{"formula": "hexagonal Pd1 S2 V1", "sg": "P-6m2", "case": "neutral Pd vacancy, 36 atoms per supercell, pure elements as reference", "xc": "r2SCAN", "energy of formation [eV]": 0.97}
{"formula": "monoclinic Cs2 Hg3 Se4", "sg": "C2/m", "case": "neutral Cs vacancy, 36 atoms per supercell, pure elements as reference", "xc": "HSE06", "remark": "doubtful: it includes the strain energy of another functional's geometry", "energy of formation [eV]": 3.36}